First-principles data

PET-MAD-S 1.6 (machine-learned potential) predicts that Mg<sub>3</sub>Zn<sub>3</sub>S<sub>4</sub>Se<sub>2</sub> (space group No. 156) has a polycrystalline shear modulus in the Voigt-Reuss-Hill approximation of 24.07 GPa, an aggregate Young's modulus Y (VRH) of 63.84 GPa, a stiffness matrix element C11 of 96.20 GPa, a stiffness matrix element C12 of 46.91 GPa, a stiffness matrix element C13 of 39.45 GPa and a stiffness matrix element C33 of 106.2 GPa.

PET-MAD-S 1.6 (machine-learned potential) gives CsPbBiBr<sub>6</sub> (space group No. 149) a polycrystalline shear modulus in the Voigt-Reuss-Hill approximation of 2.61 GPa, an aggregate Young's modulus Y (VRH) of 7.22 GPa, a stiffness matrix element C11 of 19.38 GPa, a stiffness matrix element C12 of 14.56 GPa, a stiffness matrix element C13 of 9.56 GPa and a stiffness matrix element C33 of 8.21 GPa.

CAM-B3LYP predicts that Ba<sub>3</sub>Mg<sub>2</sub>CdO<sub>6</sub> (space group No. 5) has a polycrystalline shear modulus in the Voigt-Reuss-Hill approximation of 37.11 GPa, an aggregate Young's modulus Y (VRH) of 96.91 GPa, a maximum zone-centre vibrational frequency of the computational cell of 629.6 1/cm, a ΔE<sub>mix</sub> vs. P3121 BaMgO<sub>2</sub> and P3121 BaCdO<sub>2</sub> of 2.298 meV per atom, a ν (Hill average) of 0.306 and an isotropic aggregate V<sub>P</sub> of 5.053 km/s.

PET-OMat-S (machine-learned potential) gives YSc<sub>2</sub>Ni<sub>3</sub> (space group No. 123) a polycrystalline shear modulus in the Voigt-Reuss-Hill approximation of 36.31 GPa, an aggregate Young's modulus Y (VRH) of 96.80 GPa, a stiffness matrix element C11 of 141.7 GPa, a stiffness matrix element C12 of 72.44 GPa, a stiffness matrix element C13 of 72.30 GPa and a stiffness matrix element C33 of 151.1 GPa.

PBEsol predicts that TaV<sub>5</sub>C<sub>3</sub> (space group No. 146) has a polycrystalline shear modulus in the Voigt-Reuss-Hill approximation of 117.8 GPa, an aggregate Young's modulus Y (VRH) of 303.2 GPa, a stiffness matrix element C11 of 465.0 GPa, a stiffness matrix element C12 of 140.2 GPa, a stiffness matrix element C13 of 116.0 GPa and a stiffness matrix element C33 of 465.1 GPa.

SevenNet-0 (machine-learned potential) gives In<sub>3</sub>NPAs (space group No. 156) a polycrystalline shear modulus in the Voigt-Reuss-Hill approximation of 18.26 GPa, an aggregate Young's modulus Y (VRH) of 49.71 GPa, a stiffness matrix element C11 of 93.15 GPa, a stiffness matrix element C12 of 53.43 GPa, a stiffness matrix element C13 of 37.46 GPa and a stiffness matrix element C33 of 95.95 GPa.

PET-OMat-S (machine-learned potential) predicts that NbMo<sub>2</sub>In<sub>9</sub> (space group No. 69) has a polycrystalline shear modulus in the Voigt-Reuss-Hill approximation of 34.38 GPa, an aggregate Young's modulus Y (VRH) of 90.83 GPa, a maximum zone-centre vibrational frequency of the computational cell of 178.2 1/cm, a ΔE<sub>mix</sub> vs. I4/mmm MoIn<sub>3</sub> and I4/mmm NbIn<sub>3</sub> of 0.985 meV per atom, a ν (Hill average) of 0.321 and an isotropic aggregate V<sub>P</sub> of 3.866 km/s.

MACE-MPA-0 (machine-learned potential) gives TaNbMoRh (space group No. 216) a polycrystalline shear modulus in the Voigt-Reuss-Hill approximation of 75.50 GPa, an aggregate Young's modulus Y (VRH) of 207.1 GPa, a stiffness matrix element C11 of 363.8 GPa, a stiffness matrix element C12 of 221.7 GPa, a stiffness matrix element C44 of 78.62 GPa and a ν (Hill average) of 0.372.